Simulation summary

| crystal | symmetry | functional | remark | result |
|---|---|---|---|---|
| olivine-type CaYGaO4 | Pnma | r2SCAN | - | calculated E_g^dir 4.31 eV |
| PrTlTe2 | R-3m | r2SCAN+rVV10 | 4f levels left out | calculated E_g^dir 1.50 eV; calculated E_gap with SO coupling 0.62 eV; calculated smallest direct gap including spin–orbit coupling (SOC) 1.34 eV |